Simulation summary

- Nb2CrMnP2 (space group Pmn21): PBEsol ΔH_f -0.9 eV atom⁻¹
- Mo2AlN3 (space group R32): PET-OMat-S (machine-learned potential) ΔH_f -0.5 eV atom⁻¹